Calculated properties

HfZrTi2Si4 (P-1), Ge substituting for Si (next to 1 Hf, 2 Si, 4 Ti and 2 Zr), 1 in 16; r2SCAN; density of states within about 0.4 eV of the Fermi level: 0.337 states/eV per atom
HfPtSe4 (P-3m1), P replacing Se (next to 3 Pt), 1 out of 16; PBE; density of states within about 0.4 eV of the Fermi level: 0.214 states/eV per atom